Computed values

α-cristobalite SiO2(101) with a single-silanol density of 4.9 nm⁻², band of the rock of CH3 bonded to N (mixed with the C-C stretch of CH bonded to two C and Hf; the 2nd highest in wavenumber of 3 such; 3 modes per cell) at the reacting site after the step O-H* + HfCp(NMe2)3 → O-Hf(C5H5)(NMe2)2* + HNMe2, in-plane cell area of 1.6 nm² by GGA-PBEsol (remark: not checked against measurements; the product may have lower forms; rough, from few k-points) => IR intensity per cell summed over both in-plane directions 170 km/mol
H–Si(100)(2×1) with one Si–H bond per dimer atom, band of the antisymmetric C-H stretch of CH3 bonded to C (2 modes per cell) at the reacting site after the step Si-H* + Hf(NEtMe)4 → Si-NEtMe* + HfH(NEtMe)3, in-plane cell area of 1.2 nm² by GGA-PBEsol (remark: not checked against measurements; the product may have lower forms) => IR intensity per cell with the field normal to the surface 7.4 km/mol
β-Si3N4(0001) with NH2 and NH coverages of 6.0 and 6.0 nm⁻², band of the bend of NH bonded to two Si (one mode per cell) at the reacting site before the step N-H* + SiH3(NiPr2) → N-SiH3* + HNiPr2, in-plane cell area of 1.5 nm² by rev-vdW-DF2 (remark: not checked against measurements) => IR intensity per cell with the field normal to the surface 9.7 km/mol
hydroxylated α-Al2O3(0001) surface with 15.3 bridging OH groups per nm², band of the O-H stretch of hydrogen-bonded OH bonded to two Al and Hf (one mode per cell) at the reacting site after the step O-H* + Hf(OMe)4 → O-Hf(OMe)3* + MeOH, in-plane cell area of 1.4 nm² by GGA-PBEsol (remark: not checked against measurements; the product may have lower forms; rough, from few k-points) => IR intensity per cell summed over both in-plane directions 270 km/mol
bare Ru(0001), band of the skeletal bend at C bonded to two C and N (mixed with the skeletal bend at CH bonded to two C and Ru; the highest in wavenumber of 3 such; one mode per cell) at the reacting site after the step aniline → NHPh* + H* (aniline dissociates at a bond to H), 1.0 nm² cell by GGA-PBEsol (remark: not checked against measurements; the product may have lower forms) => IR intensity per cell with the field normal to the surface 0.3 km/mol
hydroxylated monoclinic HfO2(-111), with 2.3 terminal OH and 2.3 bridging OH per nm², band of the antisymmetric Hf-O stretch of O bonded to three Hf (mixed with the skeletal bend at Hf bonded to Cl and six O; one mode per cell) at the reacting site before the step O-H* + O-HfCl3* → (O)2HfCl2* + HCl (earlier: HfCl4 binds at O-H and loses Cl as HCl), 1.3 nm² cell by GGA-PBEsol (remark: not checked against measurements) => IR intensity per cell with the field normal to the surface 80 km/mol
Si0.5Ge0.5(100)-(2×1), with one H on each dimer atom, band of the antisymmetric Hf-N stretch of N bonded to two C and Hf (mixed with the rock of CH3 bonded to N; 2 modes per cell) at the reacting site after the step Si-H* + Hf(NMe2)4 → Si-Hf(NMe2)3* + HNMe2, 1.2 nm² cell by GGA-PBEsol (remark: not checked against measurements; one random arrangement of the alloy; the product may have lower forms) => IR intensity per cell with the field normal to the surface 0.2 km/mol
H/Ge(110) (H-capped everywhere but the reacting site), band of the Ge-P stretch of PH2 bonded to Ge (mixed with the motion of the slab's own bonds; one mode per cell) at the reacting site after the step PH3(g) → PH2* + H* (at two bonded surface atoms (bare Ge and bare Ge)), in-plane cell area of 1.4 nm² by rev-vdW-DF2 (remark: not checked against measurements; the product may have lower forms) => IR intensity per cell with the field normal to the surface 0.8 km/mol